{"formula": "MoCrW2N4", "sg": "P-6m2, hexagonal", "case": "2/2 superlattice", "xc": "MACE-MPA-0 (machine-learned potential)", "volume [Å³/atom]": 9.7}
{"formula": "platinum dioxide", "case": "isolated sheet, bilayer, 0° twist, O atop O", "xc": "DFT (PBE)", "ionization potential [eV]": 6.89}
{"formula": "Sn6SiGe", "sg": "P-4m2", "case": "1 + 1 superlattice", "xc": "GFN1-xTB (tight binding)", "volume [Å³/atom]": 30.8}
{"formula": "SnZrS3Te", "sg": "P21, monoclinic", "case": "4/4 superlattice", "xc": "r2SCAN meta-GGA", "volume [Å³/atom]": 33.1}
{"formula": "Ba2TaSnO6", "sg": "Fm-3m", "case": "1 + 1 superlattice", "xc": "DFT (PBEsol)", "formation energy [eV/atom]": -2.63}
{"formula": "YGe2", "sg": "P6/mmm", "experimental value": "a = 3.935, c = 4.139 Å (AlB2 type)", "xc": "r2SCAN meta-GGA", "density [g/cm³]": 6.032, "mean distance to the nearest neighbour [Å]": 2.742, "lattice constant a [Å]": 4.362, "lattice constant c [Å]": 3.912, "mean distance from Y to its 12 nearest neighbours [Å]": 3.189}
{"formula": "SnAuLu", "sg": "P63mc, hexagonal", "xc": "optB88-vdW", "density of states within about 0.4 eV of the Fermi level [states/eV per atom]": 0.173}
{"formula": "WV", "sg": "P4/mmm, tetragonal", "case": "3/3 superlattice", "xc": "DFT-LDA", "density of states within about 0.4 eV of the Fermi level [states/eV per atom]": 0.844}
{"formula": "cadmium chloride", "case": "isolated sheet", "xc": "HSE06@PBE", "ionization potential [eV]": 8.92}
{"formula": "ZrHfCl8", "sg": "P2, monoclinic", "case": "1/1 superlattice", "xc": "HSE06@PBE", "calculated band gap [eV]": 5.21}
{"formula": "ZrHfSrBaO6", "sg": "P4mm, tetragonal", "case": "1/1 superlattice", "xc": "DFT (PBE)", "volume [Å³/atom]": 14.7}
{"formula": "CdMgSi2As4", "sg": "I-4, tetragonal", "xc": "r2SCAN meta-GGA", "volume [Å³/atom]": 23.7}
{"formula": "SnGaTi4", "sg": "P-6m2, hexagonal", "case": "1/1 superlattice", "xc": "RPBE", "density of states within about 0.4 eV of the Fermi level [states/eV per atom]": 0.910}
{"formula": "PtSSe", "case": "sheet, two layers, parallel, Se over Se", "xc": "DFT-LDA", "calculated smallest direct gap [eV]": 0.841}
{"formula": "bismuth telluride", "case": "isolated sheet, two monolayers in the same orientation, tellurium above bismuth", "xc": "HSE06 hybrid DFT", "ionization potential [eV]": 5.27}
{"formula": "calcium chloride", "case": "isolated sheet", "xc": "PET-OMAD-S+D3(BJ) (machine-learned potential)", "formation energy [eV/atom]": -2.47}